Computed values

AlMg (I4<sub>1</sub>/a) / DFT (r2SCAN) / orbital-resolved DOS at E<sub>F</sub> for Al 3p (eV⁻¹ per Al atom) 0.47
CoIr2 (I4/mmm), 193Ir Mössbauer spectrum / DFT (r2SCAN) / δ<sub>IS</sub> (Ir, rel. to Ir metal) 0.36 mm/s